Computed values

[HSE] Na₅NpO₆ [C2/m, monoclinic], F_O (site 1 of 2), 1 in 18 (remark: doubtful: it includes the strain energy of another functional's geometry): substitutional energy = -2.78 eV
[r2SCAN+D4] Hg₂Zn₂Se₃Te [P-4m2, tetragonal], Zn_Se⁰ (next to 4 Zn), 32-atom cell, from the pure elements: energy of formation = 4.24 eV
[r2SCAN+D3(BJ)] KRhTe2 [P-3m1], (10-10) surface, 10.6 Å film: surface energy per unit area = 0.60 J/m²
[GGA-PBEsol] L12 FePd₃ [Pm-3m, cubic], Ag_Fe, 1 in 8 (remark: doubtful): net magnetic moment of the simulation cell (spin only) = 29.66 μ_B
[MACE-MPA-0 (machine-learned potential)] TaVPt₆ [P4/mmm, tetragonal], Nb_V, 1 in 4: substitutional energy = -0.20 eV
[r²SCAN] Hf2Nb3TiC6 [C2/m], (100) surface, 14.3 Å film: mean nearest-neighbour distance = 2.181 Å, distance between the top and bottom atomic planes of the slab = 12.64 Å, minimum interatomic distance = 2.102 Å
[r²SCAN] alpha-GeSe [Pnma], Cd substituting for Ge, 1 in 16 (remark: doubtful: it includes the strain energy of another functional's geometry): substitutional energy = -0.34 eV
[HSE] RbAgO₂ [C2/c, monoclinic], Se_O, 1 in 16: calculated largest gap near EF = 2.491 eV, calculated energy separation between the highest filled and lowest empty states = 2.491 eV
[r²SCAN] TiAl₂ [Cmmm, orthorhombic], Co_Al (site 3 of 3), 1 in 24: density of states within about 0.4 eV of the Fermi energy = 0.522 states/eV per atom
[OFR2] BaAu3Ga2 [P6/mmm], neutral Au vacancy, 36-atom cell, from the pure elements (remark: doubtful: it includes the strain energy of another functional's geometry): energy of formation = 0.80 eV
[r²SCAN] hexalithium uranate [R-3m, rhombohedral], F_O, 1 in 24: substitutional energy = -1.15 eV
[MACE-MPA-0 (machine-learned potential)] Ba₂C₂Cl [C2/c, monoclinic]: E_f = -0.88 eV per atom